With HSE06-D3(BJ)//r²SCAN+rVV10 with a ωB97M-V cluster correction, we obtain for the etch step (*O)SiF2(CH3) + HF(g) + H2O(g) → *OH + H2O(g) + SiF3(CH3)(g) (HF breaking the last Si-O back bond, with H2O as the proton's relay) on α-cristobalite SiO2(101) with 4.9 single silanols per nm² (1.63 nm² cell) (remark: r2SCAN+rVV10 missed its lab check on barriers) an activation barrier (from the adsorbed state) of 0.93 eV, a transition-state energy (relative to the separated reactants) of -0.37 eV, a reverse barrier (from the adsorbed products) of 0.61 eV and an overall barrier (largest rise from any state to a later one, desorption included) of 1.35 eV.